Simulation summary

gas-phase reaction AlF → Al + F | a collision-limit estimate on r2SCAN-D4//PBE0-D3(BJ) with Lindemann falloff (remark: not checked against measurements) | log10 of an upper bound on the rate constant in s⁻¹ at 300 °C, in 100 Pa of N₂ -53.0
a-Al₂O₃/1L-MoS₂ heterostructure, O atom (bonded to 1 H at 0.95 Å and 2 Al at 1.77 to 1.98 Å; 3.0 Å from the defect's centre; 2.2 Å into the amorphous Al2O3 from the interface) at an O dangling bond (backed by one Al) with F in place of the O (charge 0; 0.8 Å into the amorphous Al2O3 from the interface) in a stack | HSE06 on HSE06+D3(BJ) geometries (remark: one small model of the interface) | ground-state intrinsic atomic orbital charge q_IAO of O -0.80 e